Computed values

## IrFeTi2 in P4/mmm
DFT-r2SCAN results
magnetization M: 0.18 μ_B/atom